Computed values

According to PBE, InAl2GaO6 in Cm has an energy of formation of -2.32 eV per atom.
According to PBE, HfTiGe$_2$O$_8$ in No. 121 (remark: doubtful: it includes the strain energy of another functional's geometry) has an energy of formation of -2.23 eV per atom.
At the revPBE level, FeCo2NiB4 in Pm (remark: doubtful: it includes the strain energy of another functional's geometry) shows an energy of formation of -0.31 eV per atom.
At the PBE level, Al$_4$O$_4$TeSe in No. 65 (remark: doubtful: it includes the strain energy of another functional's geometry) shows an energy of formation of -1.74 eV per atom.
At the PBEsol level, GdCuAl$_3$ in No. 107 shows an energy of formation of -0.45 eV per atom.
At the PBE level, Co2GaAl2 in P3m1 shows an energy of formation of -0.37 eV per atom.
According to vdW-DF, LaLuO3 in I4/mcm has an energy of formation of -3.62 eV per atom.
According to SevenNet-l3i5 (machine-learned potential), Sr2ZrTiO6 in Pmm2 has an energy of formation of -3.16 eV per atom.
At the rev-vdW-DF2 level, BiSbSeTe$_2$ in No. 12 shows an energy of formation of -0.24 eV per atom.
According to SCAN, Cd5S3SeTe in Imm2 (remark: doubtful: it includes the strain energy of another functional's geometry) has an energy of formation of -0.68 eV per atom.
According to r2SCAN, HfTiN$_2$ in No. 12 has an energy of formation of -1.97 eV per atom.
According to revTPSS, ZrMo$_3$Fe$_3$Ge$_6$ in No. 35 (remark: not the ground state; doubtful: it includes the strain energy of another functional's geometry) has an energy of formation of -0.31 eV per atom.
At the r2SCAN level, Ta$_2$MoSi$_6$ in No. 139 shows an energy of formation of -0.39 eV per atom.
At the r2SCAN level, InGa$_4$P$_5$ in No. 160 (remark: doubtful: it includes the strain energy of another functional's geometry) shows an energy of formation of -0.46 eV per atom.
At the PBE level, TiSnS4 in C2/m (remark: doubtful: it includes the strain energy of another functional's geometry) shows an energy of formation of -0.76 eV per atom.
According to PBEsol, CaZnO$_2$ in No. 160 (R3m configuration, 38% heteroatomic pairs) has an energy of formation of -2.16 eV per atom.
According to PET-MAD-S 1.6 (machine-learned potential), InGa$_3$P$_4$ in No. 115 has an energy of formation of -0.47 eV per atom.
At the PBEsol+D3(BJ) level, In$_2$Ga$_2$Se$_3$Te in No. 156 (remark: doubtful: it includes the strain energy of another functional's geometry) shows an energy of formation of -0.38 eV per atom.
According to TPSS, PdCuAl$_2$ in No. 164 (remark: doubtful: it includes the strain energy of another functional's geometry) has an energy of formation of -0.24 eV per atom.
According to r2SCAN, SiZrO4 in P-4m2 (remark: doubtful: it includes the strain energy of another functional's geometry) has an energy of formation of -2.82 eV per atom. In experiments on SiZrO4 (zircon, I41/amd), the formation enthalpy is -2033.4 kJ/mol, or -3.5125 eV/atom (298 K).
According to WC, Ba$_2$CeWS$_6$ in No. 123 (remark: doubtful: it includes the strain energy of another functional's geometry) has an energy of formation of -1.42 eV per atom.
At the PBE+U level, CaTb2FeO5 in I4/mcm shows an energy of formation of -3.09 eV per atom.
At the LDA level, AuSbO$_2$ in No. 166 (remark: doubtful: it includes the strain energy of another functional's geometry) shows an energy of formation of -0.74 eV per atom.
At the PBEsol level, InGaAlSb3 in Imm2 shows an energy of formation of -0.09 eV per atom.
According to revPBE, Sn$_2$CGe in No. 115 has an energy of formation of 0.64 eV per atom.
According to LDA, Sr$_2$SnPbO$_6$ in No. 123 (remark: doubtful: it includes the strain energy of another functional's geometry) has an energy of formation of -2.23 eV per atom.
At the PET-OMat-S (machine-learned potential) level, Pd$_2$Au$_3$Cu$_2$Si$_3$ in No. 10 shows an energy of formation of -0.14 eV per atom.
At the MACE-MPA-0 (machine-learned potential) level, CsNbO$_3$ in No. 221 shows an energy of formation of -2.34 eV per atom.
At the PBEsol level, LiAlCo$_4$Se$_8$ in No. 216 shows an energy of formation of -0.49 eV per atom.
According to PBE, AuCdGe$_8$ in No. 65 has an energy of formation of 0.18 eV per atom.
At the LDA level, Si$_4$GeSn$_3$ in No. 3 shows an energy of formation of 0.13 eV per atom.
At the PBE level, RhCoAu$_2$ in No. 12 (remark: doubtful: it includes the strain energy of another functional's geometry) shows an energy of formation of 0.27 eV per atom.